* Fe2SSe in P4mm, sheet, 3 layers: PBE (remark: doubtful) calculated energy band gap 0.00 eV